Calculated properties

According to DFT (LDA), GeLi2S4Sn [I-42m] (remark: doubtful: it includes the strain energy of another functional's geometry) has a formation energy of -0.88 eV/atom.
According to DFT-PBEsol, CsScSe2 [C2/c] has a hole mass (harmonic mean over directions) of 1.290 m_e.